First-principles data

stannite HgCu2GeS4 [I-42m, No. 121] (+1.12% shear strain between [001] and [110]) was studied in MACE-MPA-0+D3(BJ) (machine-learned potential), where its lowest optical phonon at the zone centre (negative if imaginary) equals 35.55 cm⁻¹.
Within r2SCAN meta-GGA, Cr5Ti [C2/m, No. 12] (-2.4% biaxial strain in the (010) plane, other dimensions held) (remark: without LO-TO splitting) is found to have a highest zone-center phonon frequency of 394 cm-1.
Within r2SCAN meta-GGA, Al2Ga2P3N [R3m, No. 160] is found to have a mean electron effective mass of 0.20 m_e.
Within M11, BiK2YSeS3 [Pm, No. 6] is found to have a computed smallest direct gap of 7.309 eV.
Within r2SCAN+rVV10, Hf2SSe2Te [P3m1, No. 156] is found to have a density of states within about 0.2 eV of the Fermi level of 0.177 states/eV per atom.
Within r2SCAN+D3(BJ)-ATM, CsRb2KAu2Bi2 [Pm] is found to have a computed band gap of 1.0 eV.
Within r2SCAN meta-GGA, Zn4SeS2Te [Pmm2, No. 25] (remark: doubtful: it includes the strain energy of another functional's geometry) is found to have an energy of mixing from Zn4Se3Te and Zn4S3Te in the Pmm2 structure of 5.849 meV/atom.
CuInO2 (copper indium oxide) [Pna21, No. 33] was studied in HSE06 hybrid DFT, where its computed band gap equals 1.0 eV.
Within DFT (PBEsol), AlIn3Sb4 [I-42m, No. 121] (remark: without LO-TO splitting) is found to have a highest zone-center phonon frequency of 297 cm-1.
Within MS-PBEl, Ag3Al [I4/mmm] is found to have a volume of 16 Å³/atom.
Within HSE06 hybrid DFT, Al2InP2Sb [Cm, No. 8] (-1.2% uniaxial strain along [100]) is found to have a computed smallest direct gap of 1.736 eV.
Within HISS, La2NiGaC [P4/mmm] is found to have a lowest optical phonon at the zone centre (negative if imaginary) of 46.74 cm⁻¹.
Ru5Ta [P4/mmm, No. 123] was studied in HSE06 hybrid DFT, where its volume equals 14 Å³/atom.
CdZn3Pb2O6 [C2, No. 5] was studied in r2SCAN meta-GGA, where its formation energy equals -1.3 eV/atom.
AcK2SbSe4 [P2/m, No. 10] was studied in PET-OMat-S (machine-learned potential) (remark: without LO-TO splitting), where its highest zone-center phonon frequency equals 159 cm-1.
NiV4 [C2/m, No. 12] (-3% biaxial strain in the (001) plane) was studied in r2SCAN meta-GGA, where its density of states within about 0.2 eV of the Fermi level equals 1.237 states/eV per atom, its energy relative to the unstrained cell equals 17.35 meV/atom and its mean in-plane stress, positive in tension equals -5.465 GPa.
Hg4SeTe3 [R3m, No. 160] was studied in DFT (PBEsol), where its elastic constant C44 equals 12.10 GPa, its Poisson's ratio (Hill average) equals 0.356, its longitudinal speed of sound in a polycrystal equals 2.798 km/s, its transverse speed of sound in a polycrystal equals 1.321 km/s and its elastic Debye temperature equals 137.9 K.
Within PET-OMAD-S (machine-learned potential), ScIrCu [Cmcm] is found to have a shear modulus (Hill average) of 54.84 GPa, a Young's modulus (Hill average) of 146.7 GPa, a Poisson's ratio (Hill average) of 0.337, a longitudinal speed of sound in a polycrystal of 4.580 km/s, a transverse speed of sound in a polycrystal of 2.270 km/s and an elastic Debye temperature of 303.3 K.
Within HSE06 hybrid DFT, A15 vanadium-gallium (+1.5% biaxial strain in the (001) plane) is found to have a computed band gap of 0.0 eV. Experimentally, unstrained V3Ga (β, Cr3Si type, Pm-3n) has a band gap of 0 eV (a metal, no gap).
Within rSCAN, V4Ta2ZrHfGe4 [I4mm, No. 107] (remark: doubtful: it includes the strain energy of another functional's geometry) is found to have a formation energy of -0.6 eV/atom.
YLiRb2F6 [Fm-3m, No. 225] was studied in N12, where its volume equals 15 Å³/atom.
IrCsSe2 [P-3m1, No. 164] was studied in RS-DDH, where its computed band gap equals 1.8 eV.
Within SevenNet-0+D3(BJ) (machine-learned potential), LaYTa2O8 [P2] (+1.2% biaxial strain in the (001) plane) is found to have a volume of 13 Å³/atom.
Cu2ScY [Fm-3m, No. 225] was studied in HSE06 hybrid DFT, where its computed band gap equals 0.0 eV.
Within r2SCAN-L, PbGeP2 [I-42d] (on the lattice of CdGeP2) is found to have a density of states within about 0.2 eV of the Fermi level of 0.240 states/eV per atom.
HgCs2Po2 [C2/m, No. 12] was studied in DFT (PBEsol) (remark: doubtful), where its mean electronic relative permittivity equals 5.986 and its long-wavelength refractive index (mean over directions) equals 2.447.
Within HSE06 hybrid DFT, Pb4S2SeTe [P4mm, No. 99] (remark: doubtful: it includes the strain energy of another functional's geometry) is found to have a formation energy of -0.5 eV/atom.
SnAg5 [R32, No. 155] (+3.6% biaxial strain in the (10-10) plane) was studied in PET-OMAD-S (machine-learned potential) (remark: without LO-TO splitting), where its highest zone-center phonon frequency equals 142 cm-1.
Ta3Si2 [P4/mbm, No. 127] was studied in r2SCAN meta-GGA, where its density equals 12.74 g/cm³, its mean distance to the nearest neighbour equals 2.528 Å, its lattice constant a equals 6.680 Å, its lattice constant c equals 3.501 Å and its mean distance from Ta to its 4 nearest neighbours equals 2.627 Å.
Ca2Cd3Se4Te [Cm] (+2.25% uniaxial strain along [100]) was studied in DFT (PBEsol), where its volume equals 25 Å³/atom.
MgHgMo2N4 [P-3m1] was studied in DFT (PBEsol), where its volume equals 11 Å³/atom.
Mg2KCsSbAs [Imm2, No. 44] was studied in DFT (PBEsol), where its volume equals 32 Å³/atom.